First-principles data

Q: What does r2SCAN give for an extra O atom in amorphous Zr41Si11N48 (in one cell, at the most stable site, with nearby atoms Si 1.71, Zr 2.24, Zr 2.27, Zr 2.29 Å away) (remark: a most stable site has a host atom moved to another place, and a lower one may have been missed; a learned potential made the glass)?
A: The lowest of the three local vibrational mode (LVM) frequencies of O in the frozen host is 379 cm^-1, the partial-Hessian vibrational frequency (only the O atom displaced, middle of three modes) is 402 cm^-1 and the highest of the three local vibrational mode (LVM) frequencies of O in the frozen host is 633 cm^-1.